DFT results

[DFT-r2SCAN] tetragonal CoMgSi (P4₁22), no spin: B_0 = 130 GPa
[r²SCAN+U] MoF4 (Im-3m): average volume per atom = 10.9 Å^3/atom
[DFT-PBE] monoclinic SnRb (C2/c): magnetic moment per atom = 0.00 μ_B/atom
[DFT-HSE06] half-Heusler SnAuLu: computed band gap = 0.12 eV
[DFT-PBE] monoclinic MnRbF₄ (C2/m): magnetic moment per atom = 0.67 μ_B/atom
[r²SCAN, on the structure from HSE06, of the electrons alone] tetragonal Ta₂LuKO₇ (I4̄m2): refractive index n (r2SCAN) = 2.112, Δn (r2SCAN) = 0.079
[DFT-PBE] Lu6VSb2 (P-62m): average volume per atom = 26.1 Å^3/atom
[DFT-r2SCAN] tetragonal BaTl₄SI₄ (I4/mmm): magnetic moment per atom = 0.00 μ_B/atom
[DFT-HSE06] cubic ZrThBa₂O₆ (Fm3̄m): computed band gap = 5.21 eV
[DFT-PBE] monoclinic TlK₃O₃ (C2/m): average volume per atom = 21.4 Å^3/atom
[r²SCAN+rVV10] monoclinic Bi₃GdO₆ (C2/m): magnetic moment per atom = 0.00 μ_B/atom
[r²SCAN+rVV10] monoclinic HgNd₂O₄ (C2/m): modulus of elasticity in shear = 45 GPa, Young's modulus = 120 GPa
[DFT-r2SCAN] ScPdGe (P-62m): crystal density = 7.25 g cm⁻³, energy relative to competing phases = -62 meV atom⁻¹, atomisation energy per atom = 4.98 eV atom⁻¹, total density of states (TDOS) at E_F = 0.59 per eV per atom
[r²SCAN+D3] orthorhombic ZrSrTeSe₂ (Pnma): magnetic moment per atom = 0.00 μ_B/atom
[r²SCAN+U] rhombohedral FeMnLa₂O₆ (R3̄): computed band gap = 0.60 eV
[DFT-PBE] orthorhombic GaPtEu (Pnma): crystal density = 10.93 g cm⁻³, energy relative to competing phases = -43 meV atom⁻¹, atomisation energy per atom = 4.31 eV atom⁻¹, total density of states (TDOS) at E_F = 1.09 per eV per atom
[r²SCAN+rVV10] KSnP (R-3m): average volume per atom = 29.0 Å^3/atom
[the learned potential PET-MAD, at its own relaxed structure and not DFT's] LiBeH3 (Im-3): MLIP-optimized volume = 6.24 Å^3/atom, formation energy from geometry optimization with a machine learning interatomic potential alone = -0.155 eV atom⁻¹, E_hull (ML potential only, no DFT relaxation) = 124 meV atom⁻¹
[DFT-r2SCAN] tetragonal Co₂NiSe₂ (I4/mmm): computed band gap = 0.00 eV
[r²SCAN+D4] Cu3Si2Te2O13 (P-1): average volume per atom = 17.0 Å^3/atom
[DFT-PBE] tetragonal Cu₂NpGe₂ (I4/mmm): largest atom-resolved magnetic moment = 3.68 Bohr magnetons, saturation magnetic polarisation J_s = 0.00 T, abs(P(E_F)) = 0.0 %, energy of the lowest non-ferromagnetic order relative to the ferromagnetic state = -4 meV per magnetic atom [experimental value: ordered moment 1.2 μB (ThCr2Si2 type, for Np)]
[DFT-PBE] orthorhombic AuY (Pnma): crystal density = 9.82 g cm⁻³, energy relative to competing phases = 7 meV atom⁻¹, atomisation energy per atom = 4.51 eV atom⁻¹, total density of states (TDOS) at E_F = 0.85 per eV per atom
[DFT-r2SCAN] cubic rhodium diarsenide (RhAs₂) (Pa3̄): computed band gap = 0.00 eV [experimental value: RhAs2 (P21/c): optical gap 1.15 eV (powder, 298 K, diffuse reflectance)]
[r²SCAN+rVV10] KAuTe4 (P2/c): E_f = -0.34 eV atom⁻¹